Q: What does harmonic transition-state theory on RPBE//rev-vdW-DF2 give for the H-elimination step cyclo[C(CHCH3)CHCHCHCH]* → cyclo[C(CHCH2)CHCHCHCH]* + H* on an Rh(100) slab?
A: The log10 k_f(200 °C) in s⁻¹ is 7.8, the log10 k_f(300 °C) in s⁻¹ is 8.7, the log10 k_f(400 °C) in s⁻¹ is 9.2, the log₁₀(k_−1/s⁻¹), reverse step, per site with θ = 1 for each reacting adsorbate, T = 300 °C is 6.6 and the base-10 logarithm of the reactive sticking coefficient at 300 °C is 0.0.